Computed values

beta-Ga$_{2}$O$_{3}$ (No. 12), $\mathrm{O_{i}}$ center, net spin 1 μB at charge -1 and 0 μB at charge -2, in a metastable form at charge -2 by r²SCAN (remark: one charge is never the lowest (negative U); a lower electronic state was found; such energies were too low in their lab check) -> optical ionization energy (vertical) for electron detrapping from charge -2 2.35 eV
the reaction Ni(tmeda)Cl2* + H* → Ni(tmeda)Cl* + HCl* on Al/Ni-terminated NiAl(110) precovered with 11.0 H per nm², 1.64 nm² cell, tmeda: tetramethylethylenediamine by rev-vdW-DF2 (remark: this method missed its lab check on clean surfaces' barriers) -> E$_{act}$ vs. separately adsorbed reactants 1.25 eV
α-cristobalite SiO$_{2}$(101) slab with 4.9 single Si–OH groups per square nanometer of surface, reaction O-SiHCl2* + OH → O-SiCl2* + H2O (hydrogen abstraction by a radical; following O-H* + SiHCl3 → O-SiHCl2* + HCl; the grafted Si is bonded to one O of the surface), 1.63 nm² cell by r2SCAN+rVV10 (remark: the saddle covers only a later part of the step) -> TS bond length of the new O-H bond 1.28 Å, TS bond length of the scissile Si-H bond 1.72 Å, lower limit for the imaginary reaction-coordinate frequency of the activated complex 1150 cm⁻¹
InGaZnO$_{4}$ in the amorphous state, reaction In-O + HCl → In-Cl + H-O of one molecule with one In-O bond, at one 2.12 Å bond picked for a low transition state, with the attacked In bonded to 6 O, and the leaving O to 1 Zn and 2 In at angles of 116° and 138° to the bond, in the product by r2SCAN+rVV10 (remark: a learned potential made the glass; other bonds change too; the molecule falls apart with no barrier) -> In–O distance (attacked atom to leaving atom) 2.81 Å, In–Cl_mol distance at the attacked In 2.63 Å, distance between the Cl of the molecule and the transferred H 2.14 Å, leaving O–transferred H separation 0.97 Å
attack by H$_{3}$PO$_{4}$(aq) on the SiON model cluster SiF$_{3}$-OSi(NH$_{2}$)$_{3}$ with rupture of the Si–O bond, 3 further explicit waters, etchant at 1 mol/L, associative path by ωB97M-V/SMD//B3LYP-D4 (remark: this method missed its lab check; no saddle was found, so a constrained structure stands in for it) -> ΔG of TS1 for Si-O bond formation at 25 °C with respect to the separate reactants 5.4 kJ mol⁻¹
ZrSi$_{2}$ (No. 63), zirconium vacancy hopping, self-diffusion, axes c < a < b, rich limits set by the pure elements or spontaneous vacancies, ignoring other compounds by optB86b-vdW on r2SCAN geometries (remark: the same calculation in r2SCAN missed its lab check; a lower path may be missing; diffusion in real samples may be far faster) -> activation energy of diffusion with equilibrium vacancies, Zr-rich 8.76 eV, activation energy of diffusion with equilibrium vacancies, Si-rich 6.75 eV
reaction HfCpCl3* → HfCpCl2* + Cl* on Si-terminated HfSi(210) (axes b < c < a) by rev-vdW-DF2 (remark: this method missed its lab check) -> forward barrier E$_{a}$,fwd, referenced to the adsorbed reactant 0.38 eV, transition-state energy relative to the gas-phase reactant -2.00 eV
rearranged form of amorphous HfO2 with F, then modified (added HF: 5.0 per nm²), recoil ejection of HF from the surface, kick along the outward normal to the group HF as a whole, which has 1 F-Hf bond to the surface and whose F lies 2.49 Å below the highest atom, 1.19 nm² cell at 0 K, one trajectory after a recoil of 1.587 eV by r2SCAN molecular dynamics (remark: may be off, as the trajectory didn't conserve energy well; a learned potential made the glass) -> magnetic moment summed over the atomic spheres of the HF at 13.3 fs 0.00 μB, magnetic moment summed over the atomic spheres of the HF at 28.3 fs 0.00 μB, magnetic moment summed over the atomic spheres of the HF at 46.3 fs 0.00 μB, magnetic moment summed over the atomic spheres of the HF at 64.3 fs 0.00 μB, magnetic moment summed over the atomic spheres of the HF at 85.3 fs 0.00 μB, magnetic moment summed over the atomic spheres of the HF at 109.3 fs 0.00 μB
CH3CH2O adsorbed on Mo(110) precovered with 10.7 CO per nm², 1.12 nm² cell by r2SCAN+rVV10//rev-vdW-DF2 (remark: the same calculation in rev-vdW-DF2 missed its lab check on clean surfaces) -> formation energy referenced to gas-phase CH$_{4}$, H$_{2}$O and H$_{2}$ 0.58 eV, weakening of adsorption relative to the clean surface (positive if weaker) 0.72 eV
AlN (0001) face with adsorbed fluorine (F/top-layer Al atomic ratio = 0.75), F atom (bonded to W; F-W 1.80 Å; one of 3 alike) of intact adsorbed WF6, coverage 1.00 per nm² by r2SCAN+rVV10 (remark: the slab has an unscreened polarization field; a bond of the surface opens) -> Δz above the uppermost heavy atom of the adsorbate-free surface 1.8 Å
gaseous Ni(C2Me2)(CO)2, name: (2-butyne)dicarbonylnickel by binary-encounter-Bethe (BEB) theory on G0W0 levels//ωB97X-D3(BJ) (remark: not checked against measurements) -> electron-impact TICS at 8 eV 0.00344 Å², electron-impact TICS at 10 eV 0.526 Å², electron-impact TICS at 12 eV 1.33 Å², electron-impact TICS at 15 eV 2.51 Å², electron-impact TICS at 20 eV 6.25 Å², electron-impact TICS at 30 eV 12.3 Å²
dissociation step Si$_{2}$H$_{6}$(ad) → 2 SiH$_{3}$(ad) on Ru(0001) initially covered with 1.9 × 10¹⁴ acac per cm², 1.59 nm² cell, acac: acetylacetonate by harmonic transition-state theory on rev-vdW-DF2 (remark: this method missed its lab check on clean surfaces' barriers; an adsorbate has partly split; it may split as it lands; the barrier may be too high, as the path starts above the reactants' lowest state; an earlier saddle may be higher) -> 200 °C forward rate constant, log10(k/s⁻¹) 2.8, 300 °C forward rate constant, log10(k/s⁻¹) 4.5, 400 °C forward rate constant, log10(k/s⁻¹) 5.8